rev-vdW-DF2 with HSE06 band edges predicts that the Re$_{\mathrm{Hf}}$ defect in ordered Hf$_{0.5}$Zr$_{0.5}$O$_{2}$ (P$\bar{1}$) (an ordered alloy, with the pure elements as reservoirs) (remark: not checked against measurements) has a defect formation energy at mid-gap of 7.43 eV and a favoured charge state with the Fermi energy at the middle of the band gap of 1 e. HSE predicts that Nb on Mg's site in Mg3CdTe4 (P-43m) (an ordered alloy, with the pure elements as reservoirs) (remark: a hybrid suits this metal reservoir poorly; not checked against measurements) has a defect formation energy at mid-gap of 2.71 eV, a favoured charge state with the Fermi energy at the middle of the band gap of 1 e, an E$_{form}$ at the VBM (q = +2) of 1.08 eV, an E$_{form}$ at the VBM (q = +1) of 1.33 eV and an E$_{form}$ at the VBM (q = 0) of 3.21 eV. r2SCAN with HSE06 band edges predicts that the Bi$_{\mathrm{Zn}}$ defect in ordered Mg$_{0.25}$Zn$_{0.75}$Se (P$\bar{4}$3m) (an ordered alloy, with the pure elements as reservoirs) (remark: not converged with the cell's size; not checked against measurements) has a defect formation energy at mid-gap of 2.07 eV and a favoured charge state with the Fermi energy at the middle of the band gap of 1 e. rev-vdW-DF2 with HSE06 band edges predicts that the Gd$_{\mathrm{Si}}$ defect in zircon-type hafnium silicate (with the pure elements as reservoirs) (remark: not converged with the cell's size; the guest's 4f shell is frozen; not checked against measurements) has a defect formation energy at mid-gap of 3.61 eV and a favoured charge state with the Fermi energy at the middle of the band gap of -1 e. HSE predicts that the B$_{\mathrm{O}}$ defect in B-tantalum pentoxide (C2/c) (on the 8f site with 2 Ta neighbours at a mean 1.92 Å, with the pure elements as reservoirs) (remark: an unsure finite-size correction; not checked against measurements) has a defect formation energy at mid-gap of -0.08 eV, a favoured charge state with the Fermi energy at the middle of the band gap of 5 e and an E$_{form}$ at the VBM (q = +5) of -11.95 eV. HSE predicts that the C$_{\mathrm{O}}$ defect in zeta-niobium pentoxide (on the 8f site with 2 Nb neighbours at a mean 1.94 Å, with the pure elements as reservoirs) (remark: a lower state may be missing; an unsure finite-size correction; not checked against measurements) has a defect formation energy at mid-gap of 0.24 eV. rev-vdW-DF2 with HSE06 band edges gives the La$_{\mathrm{Ge}}$ defect in ordered GeSe$_{0.25}$S$_{0.75}$ (P$\bar{1}$) (an ordered alloy, on the 2i site with 3 S neighbours at a mean 2.44 Å, with the pure elements as reservoirs) (remark: not converged with the cell's size; not checked against measurements) a defect formation energy at mid-gap of -3.76 eV and a favoured charge state with the Fermi energy at the middle of the band gap of 1 e. HSE gives the Cl$_{\mathrm{O}}$ defect in ordered Mg$_{0.5}$Zn$_{0.5}$O (Pmc2$_{1}$) (an ordered alloy, on the 2a site with 2 Mg + 2 Zn neighbours at a mean 1.98 Å, with the pure elements as reservoirs) (remark: not checked against measurements) a defect formation energy at mid-gap of 1.16 eV, a favoured charge state with the Fermi energy at the middle of the band gap of 1 e and an E$_{form}$ at the VBM (q = +1) of -0.77 eV.